Computed values

r²SCAN gives Pt4AgTiCu4 [Pmmm] (at 5 GPa) a lattice constant a of 2.797 Å, a lattice constant b of 3.540 Å, a lattice constant c of 13.80 Å, a density of 14.47 g/cm³, a mean distance to the nearest neighbour of 2.633 Å and a shortest distance from Pt to its first shell of neighbours of 2.612 Å.

r²SCAN predicts that Ge2Si [Imm2] has a lowest optical phonon at the zone centre (negative if imaginary) of 94.87 cm⁻¹, a mean lattice thermal conductivity at 300 K of 58.09 W/(m K) and a mean lattice thermal conductivity at 300 K with a single isotope of each element of 69.38 W/(m K).

GGA-PBEsol gives Na2SeI4 [I4/mmm] a lowest optical phonon at the zone centre (negative if imaginary) of -42.25 cm⁻¹, a mean electronic relative permittivity of 5.530 and a long-wavelength refractive index (mean over directions) of 2.352.

GGA-PBEsol predicts that AgRhTe2 [R-3m] has a lowest optical phonon at the zone centre (negative if imaginary) of 46.51 cm⁻¹.

GGA-PBEsol predicts that PbReF6 [R-3] has a lowest optical phonon at the zone centre (negative if imaginary) of 71.33 cm⁻¹.

rigid-ion Morse (force field) gives MgZrO3 [R-3c] a volume of 12.1 Å³ per atom.

DFT-LDA predicts that Nb6IrRh [Pm-3] has a formation energy of -0.35 eV per atom.

HSEsol predicts that GaIn4As3Bi2 [R3m] has a volume of 30.0 Å³ per atom.

r²SCAN gives normal spinel Mg2SnO4 [Fd-3m] a highest zone-centre vibration of the computed cell of 728.0 cm⁻¹.

GGA-PBEsol predicts that RbReCl6 [R-3] ((10-10)-plane biaxial strain: -0.5%) has a net magnetic moment of 0.25 μB per atom.

HSE gives W3Se2Te4 [P-6m2] a calculated band gap of 0.63 eV.

HSE gives ordered Zn0.5Hg0.5S [Pmn21] ((001)-plane biaxial strain: +1.5%) a volume of 24.1 Å³ per atom.

HSE12 predicts that BeCd3TeS3 [R3m] (constrained to the BeHg3TeS3 lattice) (remark: without LO-TO splitting) has a highest zone-center phonon frequency of 444 cm⁻¹.

r²SCAN gives AgMnO2 [C2/m] ((100)-plane biaxial strain: +2%) (remark: not the ground state) a lattice constant a of 5.515 Å, a lattice constant b of 2.954 Å, a lattice constant c of 6.473 Å, a density of 6.364 g/cm³, a mean distance to the nearest neighbour of 1.987 Å and a shortest distance from O to its first shell of neighbours of 1.948 Å.

r²SCAN gives Sn4Pb2SiC [I-4] a formation energy of 0.40 eV per atom.

PBEsol on HSE06 bands + SOC predicts that ordered AlP0.5As0.5 [R3m] ((0001)-plane biaxial strain: +2.25%) (remark: doubtful) has a hole mobility at 300 K (mean over directions) of 226.2 cm²/(V s) and a hole mobility at 300 K (in the strained plane, on average) of 112.6 cm²/(V s).